Computed values

* (010)-oriented Sr₂AgAl surface (#11), 9.3 Å thin film: DFT-HSE06 work function 2.83 eV
* (101̄0)-oriented Mg₅Y surface (#155), 6.4 Å thin film: DFT-HSE06 work function 3.59 eV
* Ta3WC3 (R3m), (11-20) surface, 6.1 Å film: vdW-DF-C09 work function 3.89 eV
* (112̄0)-oriented Co₄NiCu₂ surface (#166), 6.2 Å thin film: DFT-r2SCAN work function 4.49 eV
* (010)-oriented Fe₅Ir surface (#65), 8.6 Å thin film: DFT-HSE06 work function 3.23 eV
* (100)-oriented Pd₂Si surface (#129), 7.4 Å thin film: DFT-r2SCAN work function 4.51 eV; vs measured: Pd2Si (P-62m): work function 5.1 eV (approximate mid-value of reported values)
* (101)-oriented Mg₄Pt₅Al surface (#123), 8.6 Å thin film: DFT-PBEsol work function 4.15 eV
* Ni3Sb2As2 (P21/c), (010) surface, 9.5 Å film: r²SCAN+rVV10 work function 4.81 eV
* (101̄0)-oriented BaAuO₂ surface (#166), 10.9 Å thin film: DFT-PBEsol work function 4.57 eV
* MgYAl₄, film, in (100) orientation,, ~9 Å thick ({11-20} of the parent hexagonal lattice), outermost Mg replaced by Zn: DFT-PBEsol work function 4.08 eV
* (110)-oriented quaternary Heusler TiFeCoSn surface, 4.2 Å thin film: DFT-r2SCAN (remark: doubtful) work function 4.34 eV
* (100)-oriented YCu₄Zn₂ surface (#139), 15.9 Å thin film: DFT-r2SCAN work function 4.17 eV
* (100)-oriented TaMoSi surface (#62), 6.8 Å thin film: DFT-r2SCAN work function 3.64 eV
* (110)-oriented ordered RuGe₀.₅Sn₀.₅ surface (#123), 6.5 Å thin film: DFT-HSE06 work function 4.67 eV
* (010)-oriented Nb₁₁Mo surface (#65), 20.8 Å thin film: r²SCAN+D3(BJ)-ATM work function 4.60 eV
* (101̄0)-oriented ZnHfN₂ surface (#166), 9.5 Å thin film: DFT-PBEsol work function 4.54 eV
* (112̄0)-oriented Ni₂AgCuAl₆ surface (#156), 6.2 Å thin film: DFT-r2SCAN work function 4.62 eV
* NbMoN (P3m1), (11-20) surface, 4.6 Å film: DFT-r2SCAN work function 3.64 eV
* (001)-oriented Ba₂Sr₃Ca₄ surface (#12), 8.6 Å thin film: HISS+SOC work function 2.60 eV
* Hf4In2BN (P-3m1), (10-10) surface, 8.6 Å film: DFT-r2SCAN work function 3.89 eV
* (100)-oriented SrIr₂SnSb surface (#129), 6.6 Å thin film: DFT-PBEsol work function 3.83 eV
* (110)-oriented Hf₄CoAg surface (#123), 8.9 Å thin film: DFT-HSE06 (remark: doubtful) work function 3.95 eV
* (101̄0)-oriented Zr₂RuGa₃ surface (#194), 9.0 Å thin film: DFT-r2SCAN work function 3.65 eV
* (110)-oriented NbW₃ surface (#225), 9.0 Å thin film: optB86b-vdW work function 4.85 eV